DFT results

According to r²SCAN, a V_Ga–H complex near the a-HfO₂/a-InGa₃Zn₂O₈ interface (within non-crystalline InGa₃Zn₂O₈, 3.0 Å from interface no. 1) (remark: one site in one model; includes a wider rearrangement of the stack; the passivant doesn't stay bonded at the defect; its depth differs with its charge; not checked against measurements) has a binding energy (positive if bound) relative to a free H atom (Fermi level at mid-gap of amorphous InGa3Zn2O8) of 4.21 eV.

According to PBE0-D3(BJ)/SMD//B3LYP-D4, the reaction of NH₂OH, via its O atom, with the ZrO₂ cluster model Zr(OH)₃-OZr(OH)₃ that breaks the Zr–O bond in aqueous solution (extra explicit H2O: 3, etchant: 1 mol/L, pathway: direct, no adduct) (remark: this method missed its lab check; includes the metal's uptake of water; the metal may hold too few waters; forms with a further bridge, which can be much lower, were left out) has a Gibbs energy of the reactant complex relative to the separated reactants (25 °C) of -58.1 kJ/mol, a Gibbs energy of the transition state relative to the separated reactants (Zr-O forms and Zr-O breaks, 25 °C) of -12.9 kJ/mol and a Gibbs energy of the product complex relative to the separated reactants (25 °C) of -35.6 kJ/mol.

At the scalar-relativistic PBE0 level, an isolated neutral Tc–Hg atom pair (energies in the center-of-mass system, collision at zero impact parameter, lowest state found) (remark: not checked against measurements) shows a distance of closest approach (at 1 eV) of 2.257 Å, a distance of closest approach (at 3 eV) of 2.077 Å, a distance of closest approach (at 10 eV) of 1.811 Å, a distance of closest approach (at 30 eV) of 1.537 Å, a distance of closest approach (at 100 eV) of 1.230 Å and a distance of closest approach (at 300 eV) of 0.980 Å.

According to PBEsol, a V_Zr center in AlZr (Cmcm) (remark: the same calculation in r2SCAN missed its lab check on diffusion in compounds; its lowest form is Al vacancy plus Al on Zr's site) has an effective formation energy (stoichiometric crystal at 300 °C) of 2.76 eV.